| Compound | System | Theory | Remark | Quadrupole coupling C_Q of ¹⁷O [MHz] |
|---|---|---|---|---|
| a-InGaZnO₄ cooled at a rate of 3 × 10¹² K/s | O atom (bonded to 2 In and 1 Ga at 1.85 to 2.11 Å), quenched sample no. 4, free of defects | LAK on r2SCAN geometries | such values missed their lab check; a learned potential made the glass | 4.76 |